Al2CS (R3m), ε_[11-20] = +2%, uniaxial by GW (G₀W₀@PBEsol) → calculated band-gap energy 1.54 eV